{"formula": "Zn2Si3O8", "sg": "C2/m", "case": "Ga substituting for Zn, 1 in 6", "xc": "GW (G0W0@r2SCAN)", "calculated width of the largest electronic gap close to EF [eV]": 3.313, "calculated highest occupied to lowest unoccupied eigenvalue gap [eV]": 1.653}
{"formula": "corundum-type V2O3", "case": "tin at the vanadium position (Sn_V), sublattice concentration 1/16", "xc": "r²SCAN", "density of states within about 0.4 eV of the Fermi energy [states/eV per atom]": 0.437, "spin polarization near the Fermi level [%]": 99.48, "net magnetic moment of the simulation cell (spin only) [μB]": 31, "highest spin magnetic moment among all atomic sites [μB]": 1.726}
{"formula": "Sn3Nb2 (001)", "sg": "Cmce", "case": "7.1 Å thick layer", "xc": "HSE", "work function [eV]": 4.21}
{"formula": "Nb2Cu3O8 (001)", "sg": "P-1", "case": "17.3 Å thick layer", "xc": "HSE", "remark": "not the ground state", "magnetic moment per atom [Bohr magnetons per atom]": 0.23}